We ran HSE06 on intermetallic WRuPtNi (I-4m2, #119) and found that its D(E) averaged from about 0.2 eV below to about 0.2 eV above EF is 0.491 states/eV per atom and its mean Fermi speed is 4.913 10⁵ m/s.
When the cesium barium bromide CsBaBr3 (Pnma, #62) is calculated with r2SCAN, the volume is 42 Å^3/atom.
We ran PBEsol on rock-salt TiC (+1.5% uniaxial strain along [110], other dimensions held) and found that its D(E) averaged from about 0.2 eV below to about 0.2 eV above EF is 0.152 states/eV per atom, its mean Fermi speed is 5.509 10⁵ m/s, its elastic strain energy is 3.274 meV atom⁻¹ and its uniaxial stress σ (positive in tension) is 7.237 GPa.
We ran LDA on intermetallic Au2Ag3 (R-3m, #166) and found that its volume is 16 Å^3/atom.
We ran PBEsol on intermetallic RhGa3 (Pm-3m, #221) and found that its lowest q = 0 optical phonon frequency ν_opt (minus sign if imaginary) is 30.11 cm^-1.
When Zr2Mo2CN3 (Cmmm) is calculated with PBEsol, the volume is 11 Å^3/atom.
We ran SCAN on FeB2O4 (C2/c, #15) (remark: not the ground state) and found that its maximum spin magnetic moment on a single atom is 3.688 μB.
When the bismuth copper oxide BiCuO2 (P63/mmc, #194) (on the lattice of YCuO2) is calculated with PET-OMat-S+D3(BJ) (machine-learned potential) (remark: without LO-TO splitting), the maximum zone-center phonon frequency (no LO-TO splitting) is 799 cm^-1.